Within r2SCAN+rVV10, the reaction O-H* + Ru(tmm)(CO)3 → O-Ru(CO)3(tmm·H)* (Ru(tmm)(CO)3 = tricarbonyl(trimethylenemethane)ruthenium) on a-MoO$_{3}$ surface (4.1 OH nm⁻²) representing the native oxide of molybdenum (surface cell area 1.46 nm²) (remark: this method missed its lab check on barriers; one patch of a glass that a learned potential made) is found to have an E$_{a}$ from the adsorbed state of 0.82 eV and a TS energy relative to separated reactants of 0.05 eV.
The reaction Al(CH3)3(g) → Al(CH3)2* + CH3* (dissociative adsorption) at the two atoms of one dimer (bare Si and bare Si) on otherwise H-covered Si(001)-2×1 (2.36 nm² cell) was studied in r2SCAN+rVV10 (remark: this method missed its lab check on barriers; no saddle was found; the barrier from the intact adsorbed state is unknown), where its activation barrier (from the start of the path) equals 0.00 eV.
The reaction Mo(C6H6)2 → Mo(C6H6)* + C6H6 at a full inhibitor layer of acetylacetone (enol) (bound by Hacac + OH* → C5H7O2* + H2O; 3.6 per nm²), less one molecule per cell, on amorphous Al$_{2}$O$_{3}$ with 7.2 OH per 100 Å² of surface (surface cell area 1.11 nm²) was studied in optB88-vdW//r2SCAN+rVV10 (remark: not checked against measurements; a lower path may exist; from a constrained structure, not a true saddle; one patch of a glass that a learned potential made; the constraint may raise the top; the slab has a lower form; the true top may be higher), where its E$_{a}$ from the adsorbed state equals 2.27 eV.
The reaction H2(g) + CH3* → H* + CH4(g) (exchange with a surface group; the molecule's H atom bonds to the surface group's C atom, and the rest of the molecule stays on the surface) at a surface Ga atom on otherwise clean GaN(11-20) (a neighbouring N bears H, 1.14 nm² cell) was studied in HSE06-D3(BJ)//r2SCAN+rVV10 (remark: not checked against measurements; a state may be no true minimum), where its activation barrier from the adsorbed state equals 1.26 eV and its overall energy barrier including desorption (largest rise from any state to a later one) equals 1.26 eV.
Within r2SCAN+rVV10, the etch step (*O)3Si(CF3) + H2O(g) → (*O)3Si(OH) + CHF3(g) (H2O replacing CF3) on α-cristobalite SiO2(101) with 4.9 single silanols per nm² (1.63 nm² cell) (remark: this method missed its lab check on barriers; a higher saddle may lie on the way) is found to have an energy barrier from the adsorbed reactants to the transition state of 1.57 eV, a barrier height relative to the separated reactants of 0.99 eV and a reverse activation barrier with respect to the adsorbed final state of 2.82 eV.
Within HSE06-D3(BJ)//r2SCAN+rVV10, the etch step CF3I(g) → CF3 (on 1 O and 1 Zr) + I (on 2 Zr) (CF3I breaking its C-I bond) on clean monoclinic ZrO$_{2}$(-111) surface (cell area 1.33 nm²) (remark: not checked against measurements) is found to have an energy barrier from the adsorbed reactants to the transition state of 2.06 eV, a barrier height relative to the separated reactants of 1.30 eV, an E$_{a}$ (reverse) of 4.43 eV and an overall E$_{a}$ (max. rise from any state to a later state) of 2.06 eV.
The reaction O-H* + Mo(cht)(CO)3 → O-Mo(CO)3(cht·H)* (Mo(cht)(CO)3 = tricarbonyl(cycloheptatriene)molybdenum) on Cu$_{2}$O(100) with 5.6 bridging OH per 100 Å² (model for the native oxide on copper) (surface cell area 1.43 nm²) was studied in HSE06-D3(BJ)//r2SCAN+rVV10 (remark: r2SCAN+rVV10 missed its lab check on barriers; a higher saddle may lie on the way), where its E$_{a}$ from the adsorbed state equals 1.00 eV and its TS energy relative to separated reactants equals -0.08 eV.
Within r2SCAN+rVV10, the ligand transfer O* + NbF5 → O-NbF4* + F*, which hands F to a top In atom (originally bonded to 5 O) on In$_{2}$O$_{3}$ (bixbyite), (111) surface, no adsorbates (1.78 nm² supercell) (remark: not checked against measurements; a higher saddle may lie on the way) is found to have an intrinsic activation energy (relative to the adsorbed reactant) of 1.05 eV, a TS energy relative to separated reactants of -1.51 eV and an E$_{b}$,rev of 0.59 eV.
Within RPBE//r2SCAN+rVV10, the reaction C3H7O* → C3H6O + H* at a full inhibitor layer of isopropanol (bound by iPrOH → C3H7O* + ½ H2; 3.8 per nm²) on bare Ru(0001) (1.57 nm² cell) (remark: r2SCAN+rVV10 missed its lab check on layers' densities and losses; a higher saddle may lie on the way) is found to have an activation barrier of 0.85 eV.
Within rev-vdW-DF2//r2SCAN+rVV10, the reaction OctPO3H2 → C8H18O3P* + H* (by O-H scission; OctPO3H2 = octylphosphonic acid) on bare Mo(110) surface (surface cell area 1.54 nm²) (remark: r2SCAN+rVV10 missed its lab check on barriers; crowded by its periodic images) is found to have an E$_{a}$ from the adsorbed state of 0.13 eV and a TS energy relative to separated reactants of -2.00 eV.
The reaction N-H* + Hf(OtBu)4 → N-Hf(OtBu)3* + tBuOH (Hf(OtBu)4 = tetrakis(tert-butoxo)hafnium) at a full inhibitor layer of acetylacetone (enol) (bound by Hacac + NH2* → C5H7O2* + NH3; 3.4 per nm²), less one molecule per cell, on amorphous Si$_{3}$N$_{4}$ film surface with NH$_{2}$ and NH site densities of 4.3 and 4.3 nm⁻², respectively (surface cell area 1.16 nm²) was studied in optB88-vdW//r2SCAN+rVV10 (remark: not checked against measurements; a higher saddle may lie on the way; crowded by its periodic images; its edge-sharing tetrahedra may be unusually reactive; one patch of a glass that a learned potential made; the slab has a lower form), where its E$_{a}$ from the adsorbed state equals 3.94 eV.
The reaction C4H12NOSi* + H2 → C4H13NOSi + H* at a full inhibitor layer of bis(dimethylamino)dimethylsilane (bound by SiMe2(NMe2)2 + H* → SiC4H12N* + C2H7N; 3.1 per nm²) on amorphous Ta$_{2}$O$_{5}$ with 4.7 OH per 100 Å² of surface (surface cell area 1.27 nm²) was studied in ωB97M-V//r2SCAN+rVV10 (remark: r2SCAN+rVV10 missed its lab check on layers' densities and losses; an unconfirmed saddle; one patch of a glass that a learned potential made; the slab has a lower form), where its E$_{a}$ from the adsorbed state equals 1.73 eV and its TS energy relative to separated reactants equals 1.68 eV.